gallium zinc oxide (amorphous, 1 Ga per 5 Zn), Zn atom (bonded to 4 O; 3.33 Å from the defect) at an O vacancy (charge +2; the missing O was bonded to 4 Zn; nearest metals Zn at 2.3 Å, Zn at 2.4 Å, Zn at 2.6 Å, Zn at 3.3 Å and Zn at 3.4 Å) by r2SCAN (remark: such values missed their lab check; a learned potential made the glass; the sign means little, as η is near 1) → ⁶⁷Zn quadrupole coupling constant (C_Q) 18.0 MHz, asymmetry parameter η of the electric field gradient tensor 0.98
otherwise clean InN(10-10), reaction NH2* + H* → NH* + H2(g) (elimination from an adsorbed fragment; the group's H leaves with the other site's H, and its N atom bonds to that site) at two bonded surface atoms (In-NH2 and N-H), 1.61 nm² cell by transition-state theory on RPBE//r2SCAN+rVV10 (remark: not checked against measurements; a higher saddle may lie on the way; the surface rearranged as it relaxed) → log10 of the rate constant in s⁻¹ at 400 °C -14.7, log10 of the rate constant in s⁻¹ at 550 °C -9.6, log10 of the rate constant in s⁻¹ at 700 °C -6.1
amorphous oxide with a metal composition of In:Ga:Zn = 10:1:1, In atom (bonded to 4 O; to 5 O without the defect; 3.35 Å from the defect) at interstitial H (charge +1; as a hydroxyl; nearest metals In at 2.6 Å, In at 2.6 Å, Zn at 2.7 Å, In at 2.8 Å and In at 3.3 Å) by r2SCAN (remark: not checked against measurements; a learned potential made the glass; without the cell's charged background, about 0.2 eV higher per unit of positive charge; with the core hole its sign may differ) → ΔE_B(In 1s, initial state) with respect to the pristine-film In average 0.35 eV, initial-state In 1s core-level binding energy shift relative to the same atom in the defect-free structure -0.30 eV
aqueous HF2⁻ attack on the Si-H bond of Si(SiH3)2(OH)-H, a cluster model of silicon, in the presence of NH4⁺, 1 M pre-complexed etchant, +3 explicit H2O, associative route by ωB97M-V/C-PCM//B3LYP-D4 (remark: this method missed its lab check) → Gibbs free energy of the reactant complex relative to the separated reactants at 25 °C 27.0 kJ/mol, first transition-state Gibbs energy referenced to infinitely separated reactants (silicon–fluorine bond formation and 2 hydrogen transfers, 25 °C) 64.7 kJ/mol, ΔG(INT) vs. separated reactants (adduct, 25 °C) 38.6 kJ/mol, Gibbs free energy of TS2 (Si–H bond cleavage with H transfer) relative to the separated reactants at 25 °C 75.7 kJ/mol, G_rel of the product complex (25 °C, reference: infinitely separated reactants) -60.6 kJ/mol
breaking of the Ta-O bond in a cluster model of Ta2O5, TaO(OH)2-OTaO(OH)2, on reaction with HF2⁻ in the aqueous phase, 3 additional explicit water molecules, 1 M etchant, pathway in which the metal first binds the incoming group by r2SCAN-D4/SMD//B3LYP-D4 (remark: this method missed its lab check; includes the metal's uptake of water; the metal may hold too few waters; forms with a further bridge, which can be much lower, were left out) → Gibbs free energy of the reactant complex relative to the separated reactants at 25 °C -78.2 kJ/mol, Gibbs free energy of the first transition state (Ta-F bond formation and H transfer) relative to the separated reactants at 25 °C -54.5 kJ/mol, free energy of the hydrogen-transfer transition state TS2 with respect to the isolated reactants at 25 °C -105.0 kJ/mol, Gibbs free energy of the second intermediate (bond intact, new non-water ligand on the metal) relative to the separated reactants at 25 °C -121.2 kJ/mol, free energy of the Ta–F bond-forming transition state TS3 relative to the isolated reactants at 25 °C -98.7 kJ/mol
indium zinc oxide (amorphous, 1 In per 3 Zn), O atom (bonded to 2 In and 2 Zn; 2.83 Å from the defect) at interstitial H (charge -1; as H on metal; nearest metals Zn at 1.6 Å, Zn at 1.7 Å, Zn at 2.7 Å, In at 2.9 Å and Zn at 3.2 Å) by r2SCAN (remark: such values missed their lab check; a learned potential made the glass; usually not the lowest form at this charge; includes a lasting rearrangement of the glass) → ¹⁷O quadrupolar coupling constant C_Q 4.25 MHz, asymmetry parameter η of the electric field gradient tensor 0.77
S adatom on the Si-terminated tetragonal WSi2(112) surface, sulfur in the energetically favored site, area density 1.2 nm⁻² by rev-vdW-DF2 → S vibrational frequency (lowest of three modes, frozen lattice) 205 cm⁻¹, second lowest of the three S normal-mode frequencies in a rigid host 271 cm⁻¹, largest of the three sulfur vibration frequencies in the rigid-lattice approximation 322 cm⁻¹
diamond cubic Si in Fd-3m, Ga on Si's site next to interstitial Mn, net spin 5 μB at charge +1 and 4 μB at charge 0 by DD-r2SCAN → charge-state transition level (+1/0) referenced to the VBM 0.78 eV, charge-state transition level (+1/0) under the CBM 0.37 eV
C (carbon) in Fd-3m, #227, complex formed by a S substitutional and an Al substitutional, charge 0, spin 1/2, about Cs symmetry, nucleus: Al with 6 C at 1.74 to 2.33 Å and 1 S at 2.01 Å, part of the defect, 2.01 Å from the atom with the most spin by r2SCAN on HSE06 geometries → quadrupole coupling constant C_Q(²⁷Al) 28.9 MHz, Voronoi spin population of the atom 0.002 electrons
O-vacancy defect near the interface of an amorphous HfO2 film on amorphous SiO2, z = 5.5 Å into amorphous SiO2, with z = 0 at interface 1 by HISS (remark: one site in one model; the same calculation in HSE06 missed its lab check) → +2/0 CTL referenced to the VBM of amorphous HfO2 1.93 eV
the reaction SiH2Cl2* → SiHCl2* + H* on Si-terminated TaSi2(10-12) precovered with 15.7 F per nm², 1.53 nm² cell by r2SCAN+rVV10//rev-vdW-DF2 (remark: the same calculation in rev-vdW-DF2 missed its lab check on clean surfaces' barriers; the layer has a lower arrangement that the search missed; the surface itself rearranges; counts from the reactant's rearranged layer; the search may have missed a lower arrangement of the layer; may include a further rebuilding of the surface; it binds differently on the clean surface) → TS energy shift, covered minus clean surface, gas-referenced 2.27 eV
HfO2:Pr (Pca2₁, 6.25% cation-site substitution, 1.56% of O sites vacant for charge balance), zero pressure, single Hf30Pr2O63 SQS realization, lowest switching path found with all atoms free to move independently, 32 f.u. by HSE06 on r2SCAN+rVV10 geometries (remark: 4f levels left out) → calculated bandgap (at the transition state) 5.09 eV
Ge(100)-(2×1), with one OH and one H on each dimer, and every OH on the same side of the row, F atom (in C5H2F6O2; bonded to C; one of 6 alike) of reacted hexafluoroacetylacetone (enol) (turned into C5H3F6O3 (with OH from the slab, on Ge)), coverage 0.78 per nm² by HSE06 ΔSCF on r2SCAN+rVV10 geometries (remark: its lab check passed, but had no case like this; other products may be lower) → F 1s core ionization energy (relative to the vacuum level of the surface with no adsorbate, calibrated using one experimental peak) 692.49 eV
Ta4N5 in I4/m, #87, Mn interstitial by RPBE on r2SCAN geometries (remark: not checked against measurements) → E_sol(Mn) vs. bulk Mn 1.83 eV
exchange reaction ScCl3(g) + SiF4(g) → ScCl2F(g) + SiClF3(g) by PW6B95-D3(BJ)//ωB97X-D3(BJ) (remark: not checked against measurements) → ΔH_rxn at 298 K 36.8 kJ/mol
amorphous In-Ga oxide (In:Ga = 2:1), In atom (with a share of the trapped electrons; neighbours O at 2.12, 2.19, 2.20 and 2.27 Å; nearest metal In at 2.77 Å; 3.79 Å from the defect) at interstitial H (charge -1; as a hydroxyl; nearest metals In at 2.4 Å, In at 2.5 Å, In at 2.5 Å, In at 2.6 Å and Ga at 3.0 Å) by r2SCAN (remark: such values missed their lab check, which had only other elements; a learned potential made the glass; metals trap two of the electrons, and in HSE06 such forms are almost never as stable as charge +1; includes a lasting rearrangement of the glass) → QCC C_Q for In-115 -195 MHz, asymmetry parameter η of the electric field gradient tensor 0.14